Calculated properties

## fluorinated monoclinic HfO2(-111), with 18.3 F per nm², surface Hf atom (bonded to 5 F and 2 O, and to O of the adsorbate; 1.0 Å below the adsorbate-free surface's top heavy atom) beside intact adsorbed SiMe3(OMe), coverage 0.76 per nm²
r2SCAN on r2SCAN+rVV10 geometries results
remark: the surface is metastable, as it has a lower form; a bond of the surface opens
ground-state Bader charge of Hf: 2.80 e